Computed values

Formula; Symmetry; Case; Theory; E_surf [J/m2]
cubic ZnMnFe4O8; F-43m; (1 0 0) slab; r2SCAN+U; 1.21
rhombohedral Ba3Lu4O9; R32; (10-17) slab; r²SCAN; 1.09
monoclinic Bi3InTa4O16; P2; (0 0 1) slab; r²SCAN; 0.93
monoclinic Sc2Ti3Si4; P2_1/c; (1 1 -3) slab; r²SCAN; 1.97
A-site-ordered perovskite SrCu3Ru4O12; -; (4 1 1) slab; r²SCAN; 1.53
trigonal MnFe4Ga; P3m1; (01-12) slab; r²SCAN; 1.97
chalcopyrite CuAlTe2; -; (1 0 1) slab; r2SCAN+rVV10; 0.56
tetragonal CuHg2GaTe4; I-42m; (0 0 1) slab; r2SCAN+rVV10; 0.32
hexagonal ScRh6P4; P-6; (21-31) slab; r²SCAN; 1.62
orthorhombic Mg2HgTe3; Imm2; (1 3 0) slab; r2SCAN+rVV10; 0.45
B2 ZrZn; -; (2 2 1) slab; r2SCAN+rVV10; 2.21
tetragonal Mn4Fe2Ga3; I4/mmm; (1 1 0) slab; r²SCAN; 1.43
rhombohedral BiAlO3; -; (0001) slab; r2SCAN+rVV10; 1.49
monoclinic CdZn2Te3; Cc; (0 1 0) slab; r2SCAN+rVV10; 0.41
rhombohedral ordered ZnSe0.5S0.5; R3m; (11-20) slab; r²SCAN; 0.45
Y3Cu2Al7; R-3m; (01-15) surface; r²SCAN; 1.50